Simulation summary

Crystal; Symmetry; Case; Theory; Remark; Result
InSb; F-43m; antiphase boundary on (110), after sliding sideways from the ideal structure, under 3% compressive strain along the plane's normal, counting the work against that constant stress; HSE06 on r2SCAN geometries; "not checked against measurements; the cell has little or no gap"; planar fault energy 236 mJ/m²
a free-standing (101) film of 4 cation layers cut from anatase (I41/amd) TiO2; -; bare; one-shot HSE06 on r2SCAN+rVV10 orbitals and geometries; "this method missed its lab check; the k-mesh can miss a band edge"; IE from the bulk valence band edge (two-face mean) 8.44 eV
reaction HCl + GeCl2(OH)(OGeH3) → GeH3(OH) + GeCl3(OH) in aqueous solution; -; undissociated molecules at 1 mol/L in pure water, no explicit solvent; r2SCAN-D4/SMD//B3LYP-D4; checked against only a few measurements; change in Gibbs energy on reaction at 25 °C -19.7 kJ mol⁻¹
gas-phase reaction V(tBu)4 → VH(tBu)3 + Me2C=CH2; -; -; ωB97M(2)//PBE0-D3(BJ); not checked against measurements; reaction enthalpy ΔHr at T = 298 K 75.4 kJ mol⁻¹
copper dialuminide; I4/mcm; interstitial He, most stable site, He next to 2 Al, host Al displaced off the lattice sites, He taken from He gas; r2SCAN+rVV10 on rescaled r2SCAN geometries; not checked against measurements; "solution energy without ZPE correction 2.30 eV; impurity solution energy after r2SCAN zero-point correction 2.37 eV"
pair of neutral Tc and Hg atoms in vacuum; -; lowest electronic state found, head-on collision, by centre-of-mass energy; scalar-relativistic PBE0; not checked against measurements; "distance of closest approach r0 at E = 1 eV 2.257 angstrom; distance of closest approach r0 at E = 3 eV 2.077 angstrom; distance of closest approach r0 at E = 10 eV 1.811 angstrom; distance of closest approach r0 at E = 30 eV 1.537 angstrom; distance of closest approach r0 at E = 100 eV 1.230 angstrom; distance of closest approach r0 at E = 300 eV 0.980 angstrom"
gaseous Mo(CH2CHCHCH2)3; -; 10 Pa in 100 Pa of N2; unimolecular rate theory on r2SCAN-D4//PBE0-D3(BJ); "the same calculation in ωB97M-V missed its lab check on main-group rates; the fastest channel needs a change of spin, so may be far slower; a ground state's spin is unsure"; "upper bound on the total one-step unimolecular decomposition rate constant, as log10(k/s⁻¹), at 100 °C -0.5; upper bound on the total one-step unimolecular decomposition rate constant, as log10(k/s⁻¹), at 200 °C 4.0; upper bound on the total one-step unimolecular decomposition rate constant, as log10(k/s⁻¹), at 300 °C 5.9; upper bound on the total one-step unimolecular decomposition rate constant, as log10(k/s⁻¹), at 400 °C 6.5; conservative (lower-bound) decomposition temperature, total one-step unimolecular rate of 0.01 s⁻¹ 75 °C"
amorphous InGaZnO4 of low density (5.53 g/cm³); -; "In atom (bonded to 5 O; to 6 O without the defect; 2.56 Å from the defect) at an O vacancy holding one H (charge +1; as H on metal; the missing O was bonded to 3 In and 1 Ga; nearest metals Ga at 1.9 Å, In at 2.5 Å, In at 2.5 Å, In at 2.6 Å and Ga at 3.3 Å)"; LAK on r2SCAN geometries; "such values missed their lab check, which had only other elements; a learned potential made the glass"; indium-115 quadrupolar coupling C_Q 142 MHz
gas-phase dissociative ionization e⁻ + MgEt(NH2) → Mg(NH2) + C2H5⁺ + 2 e⁻; -; -; CCSD(T)//ωB97X-D3(BJ); not checked against measurements; minimum energy thermochemically required for the reaction at 0 K 10.54 eV
bare Cu(111) slab; -; reaction Et2S → C2H5S* + C2H5* (Et2S = diethyl sulfide), 0.88 nm² cell, gas at 10 Pa; transition-state theory on rev-vdW-DF2//r2SCAN+rVV10; "this method missed its lab check on sticking probabilities; a structure isn't fully relaxed; with estimated vibrations"; lg(k/s⁻¹) for the reaction starting from the adsorbed state, 250 °C 0.2
Mo/TaN/Mo trilayer of bcc Mo(110) and approximately 20 Å of TaN quenched from the melt; -; the lowest in energy of 3 small samples, listed from the bottom up, close-packed rows parallel; RPBE; "the same calculation in r2SCAN missed its lab check; a learned potential made the glass"; "rigid W_sep at the weakest rigid cut 3.38 J m⁻²; W_sep (relaxed) at the weakest rigid cut 2.33 J m⁻²; unrelaxed separation work between the underlying Mo and the TaN 4.45 J m⁻²; unrelaxed Wad, TaN/upper Mo 5.07 J m⁻²"
MoO_ads on molybdenum (110); -; -; RPBE//rev-vdW-DF2; the same calculation in rev-vdW-DF2 missed its lab check; formation energy E_f with respect to solid molybdenum and gaseous H2O and H2 0.12 eV
N on O's site in amorphous In-Zn oxide (In:Zn = 1:1); -; at an O site originally bonded to In at 2.08 Å, In at 2.12 Å, In at 2.15 Å; DD-PBE0; "a learned potential made the glass; not checked against measurements, and a related check on crystals missed; a single hole may be bound too weakly; one site in one model; may include the glass's own relaxation"; "transition level ε(0/-1) measured down from the CBM 0.62 eV; acceptor ionization energy (0/-1) 1.99 eV"
elementary step H2_ads → 2 H_ads at the Si-terminated Mo3Si(110) surface; -; -; r2SCAN+rVV10//rev-vdW-DF2; the same calculation in rev-vdW-DF2 missed its lab check; "energy barrier for the surface reaction from the adsorbed initial state 0.26 eV; apparent activation energy relative to the gas-phase reactant -0.19 eV"
diamond cubic silicon; -; defect pair of a substitutional Zn atom and a substitutional As atom, in its lowest form at each charge; HSE06; the spin is unsure; "change in defect formation energy at -1.5% volumetric strain under hydrostatic deformation, charge state +1, Fermi level at the VBM 53 meV; change in defect formation energy at +1.5% volumetric strain under hydrostatic deformation, charge state +1, Fermi level at the VBM -54 meV"
reaction step from Zn(C2H5)* and IrF6* to Zn(C2H5)F* and IrF5* on the Ir(111) facet; -; -; optB88-vdW//rev-vdW-DF2; "the same calculation in rev-vdW-DF2 missed its lab check; a lower minimum lies just before the saddle"; activation energy Ea (reference: reactants adsorbed separately) 0.64 eV
a-InGaZnO (In:Ga:Zn = 2:1:3); -; "O atom (bonded to 2 In and 2 Zn; 3.39 Å from the defect) at an O vacancy (charge 0; the missing O was bonded to 1 In, 2 Ga and 1 Zn; nearest metals Ga at 1.5 Å, In at 1.9 Å, Zn at 2.0 Å, Ga at 2.4 Å and In at 3.2 Å)"; r2SCAN; "not checked against measurements; a learned potential made the glass; with the core hole its sign may differ"; "initial-state O 1s binding energy relative to the average for oxygen in the defect-free film 0.05 eV; change in the atom's initial-state O 1s binding energy on introducing the defect -0.02 eV"
reaction Ti(N(CH3)2)2(NH)Cl* → Ti(N(CH3)2)2(NH)* + Cl* on N/Ti-terminated TiN(100); -; -; optB88-vdW//rev-vdW-DF2; this method puts whole depositions too far uphill; ΔE_rxn (species adsorbed separately) 0.90 eV
zinc-blende GaAs; F-43m; vacancy of As, charge 0, spin 1/2, about Cs symmetry, nucleus: As with 4 Ga at 2.45 to 2.49 Å, 2.49 Å from the atom with the most spin; HSE06; "this charge is never the stable one; the isotropic part lacks core polarization; in a test radical the isotropic part was over 25% off the all-electron value"; "isotropic part of the ⁷⁵As hyperfine interaction 109 MHz; axial hyperfine interaction parameter b for ⁷⁵As (where A∥ = a + 2b) 14.3 MHz"
Ru(C2H5)Cp(CO)2 adsorbed on Ru(0001); -; -; rev-vdW-DF2; -; "adsorption zero-point energy difference, adsorbed minus free state -0.04 eV; Bader charge on the adsorbate (net) -0.84 e; adsorbate-induced work function change, one adsorbate per 1.59 nm² -0.84 eV; highest-frequency harmonic mode of the adsorbate 3169 cm⁻¹"
aqueous cleavage of the Sn-O bond of Sn(OH)3-OZn(OH)(H2O)2 (a cluster model of an oxide of In, Ga, Zn or Sn, such as IGZO or ITO) by HF; -; 3 further explicit waters, etchant at 1 mol/L, a path on which the metal first binds the new group; PBE0-D3(BJ)/SMD//B3LYP-D4; "this method missed its lab check; the change with temperature is unreliable; the metal has fewer neighbors than in many solids, so may react far more easily than its film; the metal may hold too few waters; ωB97M-V's barriers on metals are below measured ones; forms with a further bridge, which can be much lower, were left out"; common logarithm of the transition-state theory (TST) rate per bond per second in 1 molar etchant at 80 °C 5.4
gallium; Cmcm; r2SCAN structure, axes a < c < b; HSE06 + Boltzmann transport with a constant mean free path; "not checked against measurements; the lattice has imaginary phonons at 295 K in one or more functionals"; "Δρ⊥/ρ0 (orbital, averaged over three axes, Bλ = 100 T·nm) 0.85 %; Δρ⊥/ρ0 (orbital, averaged over three axes, Bλ = 1000 T·nm) 26 %; orbital Δρ∥/ρ0 averaged over three axes at Bℓ = 100 T·nm 0.37 %; orbital Δρ∥/ρ0 averaged over three axes at Bℓ = 1000 T·nm 9.9 %"
Sr-site-substituted SrTiO3 in the perovskite structure (5 Ba per 8 f.u.); -; one quasi-random cell, stress-free, space group Cm, pseudocubic axes a ≤ b ≤ c; LDA; the same calculation in PBEsol on the r2SCAN+rVV10 structure missed its lab check; "clamped-ion permittivity ε∞,a 6.37; high-frequency dielectric constant along b 6.34; high-frequency relative permittivity parallel to the c axis 6.34"
wurtzite AlN with Ti on 4.17% of the cation sites and C on 4.17% of the anion sites; -; stress-free, one quasi-random Al46Ti2C2N46 cell; HSE06; the same calculation in r2SCAN+rVV10 missed its lab check; kt^2 7.2 %
Si-O bond breaking by NH2O⁻ in the water-solvated Si(OSiH3)2(CH3)-OSiH3 cluster model of a low-permittivity organosilicate; -; 3 further explicit waters, etchant at 1 mol/L, associative path; r2SCAN-D4/SMD//B3LYP-D4; this method missed its lab check; "relative Gibbs energy of the pre-reactive complex (25 °C, separated reactants as zero) 32.4 kJ mol⁻¹; ΔG‡(TS1) vs. separated reactants (Si–O formation, 25 °C) 39.6 kJ mol⁻¹; ΔG of the adduct intermediate with respect to the separate reactants at 25 °C 10.1 kJ mol⁻¹; G(TS2) − G(separated reactants) for the Si–O bond-breaking step at 25 °C 47.8 kJ mol⁻¹; product-complex free energy at 25 °C, referenced to the free reactants 11.5 kJ mol⁻¹"
a-InGaZnO (In:Ga:Zn = 2:1:1); -; "In atom (neighbours O at 2.13, 2.16, 2.16, 2.19, 2.22 and 2.27 Å; nearest metal In at 3.08 Å; 3.82 Å from the defect) at an O vacancy (charge +1; the missing O was bonded to 2 In and 2 Zn; nearest metals Zn at 2.2 Å, In at 2.2 Å, In at 2.3 Å, Zn at 2.5 Å and Zn at 3.5 Å)"; r2SCAN; "a learned potential made the glass; it may ionize in a larger cell; this form is never the stable one in HSE06"; "Ns↑ − Ns↓ in the atom's PAW sphere 0.003 electrons; p-orbital spin population in the atom's PAW sphere 0.000 electrons; spin-up minus spin-down d occupation in the atom's PAW sphere 0.000 electrons"
aqueous [PtCl2(OH)3(H2O)]⁻; -; octahedral, singlet; ωB97M-V/SMD//B3LYP-D4 with no outer waters; -; "net atomic charge of platinum from intrinsic atomic orbitals 1.55 e; average intrinsic atomic orbital (IAO) charge per Cl ligand -0.59 e; net charge on the water ligand from IAO population analysis 0.19 e; mean IAO partial charge on the OH ligands -0.52 e; partial charge on the most positive H atom from intrinsic atomic orbital analysis 0.442 e"
vacancy on the O sublattice at the 180° ferroelectric domain wall on (100) in polar orthorhombic (Pca2₁) HfO2; -; with the tetragonal pattern kept and the polar layers in register, charge 0, defect at (0.25, 0.75, 0.25) of the non-polar parent's cell, 3-fold O site, one defect per 51 Å² of wall; HSE06 on r2SCAN+rVV10 geometries; "not checked against measurements; the fixed cell favours places midway through a step"; E_bind (defect–wall, positive when attractive) 0.098 eV
sinoite (disilicon dinitride oxide); -; defect pair of interstitial H and a missing N atom, charge +1, spin 1/2, about C1 symmetry, nucleus: N with 3 Si at 1.69 to 1.74 Å, 1.69 Å from the atom with the most spin; DD-PBE0 on HSE06 geometries; this charge is never the stable one; "¹⁴N Fermi contact hyperfine constant 15.9 MHz; ¹⁴N anisotropic hyperfine constant b (A∥ = a + 2b) 4.59 MHz; ¹⁴N quadrupole coupling constant e²qQ/h -1.80 MHz; integrated spin magnetization in the atom's Voronoi volume 0.084 electrons"
tetragonal PTO; -; interstitial Cr; r2SCAN with HSE06 band edges; "a lower state may be missing; a further charge may be stable"; minimum stable charge state 0.00 e
Si-doped polar orthorhombic (Pca2_1) Hf0.5Zr0.5O2 with Si on 3.12% of the cation sites and uncompensated vacancies on 3.12% of the O sites; -; stress-free, one quasi-random Zr16Hf15SiO62 cell, single domain, axis 1 the long one and 3 along the polarization as counted from fluorite; r2SCAN; not checked against measurements; "piezoelectric charge constant d33 -1.0 pm/V; piezoelectric charge constant d31 -3.8 pm/V; piezoelectric charge constant d32 -3.3 pm/V; piezoelectric charge constant d15 -3.1 pm/V; piezoelectric charge constant d24 7.0 pm/V; effective piezoelectric coefficient d33,f of a clamped film along c -3.08 pm/V"
wurtzite gallium(III) nitride; -; defect pair of a missing N atom and an As-on-N substitution, charge +3, atom: Ga with 2 N at 1.86 Å and 1 As at 2.24 Å, 2.2 Å from the defect; HSE06 ΔSCF on r2SCAN geometries; such values missed their lab check, which had only other elements; ΔBE(Ga 2p) vs. defect-free bulk 1.83 eV